Computed values

Crystal; Space group; Case; Theory; Remark; Static k value; expt.
RbLi2YCl6; No. 148; -; r2SCAN+D3(BJ)-ATM; -; 6.9; -
Co4P4SeS3; R3; -1.2% biaxial strain in the (10-10) plane; GGA-PBEsol; -; 27.2; -
LaLu3O6; No. 31; +2% biaxial strain in (100), no Poisson relaxation; r²SCAN; -; 29.8; -
ordered Mg0.5Hg0.5S; No. 8; -; GGA-PBEsol; doubtful; 11.8; -
Fr2PIBr4; No. 107; -; GGA-PBEsol; -; 8.7; -
CdInAlSe3Te; No. 1; +1.2% [100] uniaxial strain; GGA-PBEsol; doubtful; 11.0; -
Tl2ZrF6; No. 164; pressure: 5 GPa; SOGGA; -; 17.7; -
CsPbBr2Cl; Cmc21; -; GGA-PBEsol; -; 16.7; -
NaIrS2; No. 166; -; GGA-PBEsol; doubtful; 13.4; -
Ba2AgAs; No. 225; -; GGA-PBEsol; doubtful; 53.5; -
orthorhombic bismuth metasilicate; No. 36; -; r²SCAN; -; 34.6; static permittivity = 30 (orthorhombic)
magnesium telluride (MgTe); No. 136; pressure: 0.5 GPa; GGA-PBEsol; -; 7.6; MgTe (β, wurtzite, P63mc) at ambient pressure: static permittivity = 6.1